{"formula": "Hg2SiS4", "sg": "I-42m, No. 121", "xc": "hybrid DFT (HSE06)", "calculated smallest direct gap [eV]": 2.387}
{"formula": "Ga3AlSeTe5", "sg": "Cm", "case": "(010) surface, 8.3 Å film", "xc": "HISS", "calculated smallest direct gap [eV]": 2.367}
{"formula": "Zn4BeSe3Te2", "sg": "Imm2, No. 44", "case": "(100) face, 4.0 Å thick film", "xc": "hybrid DFT (HSE06)", "calculated smallest direct gap [eV]": 2.975}
{"formula": "Ga3In3S2Te4", "sg": "Cm, No. 8", "case": "sheet, thickness 1 layer", "xc": "HSE06+D3", "calculated smallest direct gap [eV]": 2.058}
{"formula": "CsGeSbBr6", "sg": "P312", "xc": "hybrid DFT (HSE06)", "calculated smallest direct gap [eV]": 3.521}
{"formula": "Te2O3F2", "sg": "P-1, No. 2", "case": "sheet, 2 layers thick", "xc": "HISS+SOC", "calculated smallest direct gap [eV]": 5.516}
{"formula": "MgBaH4", "sg": "Cmcm, No. 63", "case": "(110) face, 3.9 Å thick film", "xc": "HISS", "calculated smallest direct gap [eV]": 4.312}
{"formula": "Cs2TeI4", "sg": "I4/mmm, No. 139", "case": "(101) face, 12.9 Å thick film", "xc": "WC", "calculated smallest direct gap [eV]": 1.612}
{"formula": "ordered Cd0.5Hg0.5S", "sg": "P3m1, No. 156", "xc": "hybrid DFT (HSE06)", "calculated smallest direct gap [eV]": 1.144}
{"formula": "AgYS2", "sg": "P3m1, No. 156", "case": "(11-20) face, 10.0 Å thick film", "xc": "DFT-PBEsol", "calculated smallest direct gap [eV]": 1.916}
{"formula": "MgCdSSe", "sg": "P3m1", "case": "(11-20) surface, 8.3 Å film", "xc": "DFT (LDA)", "calculated smallest direct gap [eV]": 2.135}
{"formula": "Ag2TeCl6", "sg": "R-3, No. 148", "case": "sheet, 2 layers thick", "xc": "DFT (LDA)", "calculated smallest direct gap [eV]": 2.235}
{"formula": "Pb3SeTe2", "sg": "Pmmn", "xc": "SG4", "calculated smallest direct gap [eV]": 0.487}
{"formula": "Ag2TeS", "sg": "Cmc21", "case": "(110) surface, 4.1 Å film", "xc": "hybrid DFT (HSE06)", "calculated smallest direct gap [eV]": 2.645}
{"formula": "ordered Rb0.5Na2.5As", "sg": "Immm, No. 71", "case": "(010) face, 4.5 Å thick film", "xc": "sX-LDA", "calculated smallest direct gap [eV]": 0.597}
{"formula": "RbHgF2Br", "sg": "P21/m", "case": "(010) surface, 4.8 Å film", "xc": "hybrid DFT (HSE06)", "calculated smallest direct gap [eV]": 4.059}